formula & space group & system & method & calculated width of the largest electronic gap close to E$_F$ [eV] & largest local magnetic moment (spin contribution) [Bohr magnetons] \\
\hline
InGa7Te3Se5 & P3m1 & Sn substituting for Ga (site 3 of 7), 1 in 21 & DD-RSH-CAM & 0.779 & 0.123 \\